r2SCAN+rVV10 gives lizardite-2H1 (Mg3Si2O5(OH)4) a maximum phonon frequency of 3851 1/cm, an average phonon frequency ⟨ω⟩ of 736 1/cm, a TD derived from the average phonon frequency of 1411 K, a maximum phonon gap of 2680 1/cm, an energy of zero-point lattice vibrations of 136.8 meV per atom and a gravimetric heat capacity at constant volume (298 K) of 0.969 J g⁻¹ K⁻¹. When Mg3Si2O5(OH)4 (serpentine) is measured, the Debye temperature is 540 K (from elastic constants).
DFT (r2SCAN) gives Rh1 Ti2 in #139 a maximum phonon frequency of 349 1/cm, an average phonon frequency ⟨ω⟩ of 213 1/cm, a TD derived from the average phonon frequency of 409 K, a maximum phonon gap of 0 1/cm, an energy of zero-point lattice vibrations of 39.7 meV per atom and a gravimetric heat capacity at constant volume (298 K) of 0.343 J g⁻¹ K⁻¹. As measured, Rh1 Ti2 (phase not stated) has a Debye temperature of 478 K (calorimetric).
DFT (r2SCAN) gives Cs1 Lu1 O8 W2 in #13 a maximum phonon frequency of 981 1/cm, an average phonon frequency ⟨ω⟩ of 358 1/cm, a TD derived from the average phonon frequency of 688 K, a maximum phonon gap of 74 1/cm, an energy of zero-point lattice vibrations of 66.7 meV per atom and a gravimetric heat capacity at constant volume (298 K) of 0.282 J g⁻¹ K⁻¹.
DFT (r2SCAN) gives As1 O4 Zr1 in #8 a maximum phonon frequency of 990 1/cm, a highest zone-centre LO frequency of 990 1/cm, an average phonon frequency ⟨ω⟩ of 384 1/cm, a TD derived from the average phonon frequency of 736 K, a maximum phonon gap of 53 1/cm and an energy of zero-point lattice vibrations of 71.3 meV per atom.
DFT (r2SCAN) gives Sr2MgRhO6 in I4/m (remark: may be too low, without LO-TO splitting) a maximum phonon frequency of 759 1/cm.
r2SCAN+rVV10 predicts that Cd1 Cu2 S1 Sn1 Te3 in #8 (remark: may be too low, without LO-TO splitting) has a maximum phonon frequency of 301 1/cm.
DFT (r2SCAN) gives hexagonal MnPtGa in #194 a maximum phonon frequency of 264 1/cm, an average phonon frequency ⟨ω⟩ of 143 1/cm, a TD derived from the average phonon frequency of 275 K, a maximum phonon gap of 14 1/cm, an energy of zero-point lattice vibrations of 26.7 meV per atom and a gravimetric heat capacity at constant volume (298 K) of 0.223 J g⁻¹ K⁻¹.
DFT (r2SCAN) gives Al1 Hf1 Ir1 Ru1 in #216 (remark: may be too low, without LO-TO splitting) a maximum phonon frequency of 353 1/cm.